| formula | symmetry | measured | method | result |
|---|---|---|---|---|
| Ba4TiSiO8 | F222 | - | r2SCAN | density 1.73 g/cm³; cohesive energy 5.64 eV/atom |
| monoclinic CuKMn2O6 | C2/m, monoclinic | - | r2SCAN+U | density 3.73 g/cm³; energy above competing phases -50 meV/atom |
| HfMoSi | P-62m | - | r2SCAN | density 10.18 g/cm³; energy above competing phases 81 meV/atom; cohesive energy 6.21 eV/atom; states at Fermi level 0.79 per eV per atom |
| trigonal BiMg3Sb | P3m1, trigonal | - | r2SCAN+rVV10 | density 5.02 g/cm³; energy above competing phases 2 meV/atom; cohesive energy 2.55 eV/atom |
| tetragonal MoNi2O5 | I41/amd, tetragonal | - | r2SCAN+U | density 4.78 g/cm³; energy above competing phases 136 meV/atom |
| trigonal SbSe2Zr | P-3m1, trigonal | - | r2SCAN+rVV10 | density 5.57 g/cm³; energy above competing phases 33 meV/atom; cohesive energy 4.69 eV/atom; states at Fermi level 0.19 per eV per atom |
| monoclinic Mn5Na4O10 | C2/m, monoclinic | - | r2SCAN+U+rVV10 | density 4.24 g/cm³ |
| Cu3BrCl2 | P3m1 | - | r2SCAN+rVV10 | density 4.74 g/cm³; energy above competing phases 24 meV/atom; cohesive energy 3.23 eV/atom |
| tetragonal EuLi2Sb2 | P4/nmm, tetragonal | - | PBE | density 5.66 g/cm³; energy above competing phases 32 meV/atom; cohesive energy 2.87 eV/atom; states at Fermi level 0.63 per eV per atom |
| monoclinic LiScSe2 | P2/m, monoclinic | - | r2SCAN+rVV10 | density 4.31 g/cm³; energy above competing phases 27 meV/atom; cohesive energy 4.62 eV/atom |
| monoclinic Na2O6OsTa | P21/c, monoclinic | - | r2SCAN | density 7.55 g/cm³; energy above competing phases 0 meV/atom; cohesive energy 5.70 eV/atom |
| LiAlGe | F-43m | - | r2SCAN | density 3.33 g/cm³; energy above competing phases -157 meV/atom; cohesive energy 3.37 eV/atom |
| orthorhombic MgPbYb | Pnma, orthorhombic | - | r2SCAN | density 8.30 g/cm³; energy above competing phases -91 meV/atom; cohesive energy 2.71 eV/atom; states at Fermi level 0.57 per eV per atom |
| orthorhombic CdKNaTe2 | Cccm, orthorhombic | - | r2SCAN | density 4.07 g/cm³; energy above competing phases 27 meV/atom; cohesive energy 2.46 eV/atom |
| monoclinic CoF6HgK2 | C2/m, monoclinic | - | r2SCAN | density 4.90 g/cm³; energy above competing phases 44 meV/atom; cohesive energy 3.60 eV/atom |
| monoclinic MoO6V2 | C2/m, monoclinic | - | r2SCAN | density 5.24 g/cm³; energy above competing phases 5 meV/atom; cohesive energy 6.01 eV/atom; states at Fermi level 0.28 per eV per atom |
| FeBe3 | I4/mmm | - | r2SCAN | density 4.07 g/cm³; energy above competing phases 26 meV/atom; cohesive energy 4.16 eV/atom; states at Fermi level 0.22 per eV per atom |
| Gd3CuAl5 | P-62m | - | r2SCAN | density 5.97 g/cm³; energy above competing phases 42 meV/atom; cohesive energy 4.25 eV/atom; states at Fermi level 0.43 per eV per atom |
| tetragonal AlB2FeRh4Sc2 | P4/mbm, tetragonal | - | r2SCAN | density 8.00 g/cm³; energy above competing phases 16 meV/atom; cohesive energy 5.95 eV/atom; states at Fermi level 0.32 per eV per atom |
| monoclinic MnP2Sr | P21/m, monoclinic | - | r2SCAN | density 3.93 g/cm³; cohesive energy 3.93 eV/atom |
| tetragonal CoI8LaY4 | P4/m, tetragonal | - | r2SCAN+U+rVV10 | density 4.73 g/cm³; energy above competing phases 87 meV/atom |
| tetragonal CdP2O6 (cadmium metaphosphate) | I4122, tetragonal | CdP2O6 (orthorhombic, P212121): density = 3.88 g/cm³ (X-ray diffraction) | PBE | density 1.55 g/cm³; energy above competing phases 57 meV/atom; cohesive energy 4.84 eV/atom |
| hexagonal KLiWO4 (potassium lithium tungstate) | P63, hexagonal | - | PBE | density 3.74 g/cm³; energy above competing phases -23 meV/atom; cohesive energy 5.60 eV/atom |
| Ba2SrWO6 | R-3 | - | r2SCAN | density 6.73 g/cm³; energy above competing phases -36 meV/atom; cohesive energy 6.08 eV/atom |